Simulation summary

Formula  Symmetry  Case  Theory  Mean initial-state estimate of the Ni 2p3/2 binding energy [eV]  Range of the initial-state estimates of Ni 2p3/2 over the sites [eV]
PbNi6Y12  Im-3  element: Ni  r2SCAN, initial state alone  852.62  0.00